[BEEF-vdW] Ni2CuTi5 (P4_2/mmc) (remark: doubtful: it includes the strain energy of another functional's geometry): ΔEf = -0.13 eV/atom